Calculated properties

LDA run on ordered RbNa0.5Li0.5Se (space group P-4m2) finished: harmonic average of the effective mass of holes over crystal directions = 0.932 m_e
GGA-PBEsol run on kesterite ZnCu2GeS4 (space group I-4), biaxially strained by +1.5% in the (110) plane (remark: without LO-TO splitting) finished: ω_max(Γ) = 354 1/cm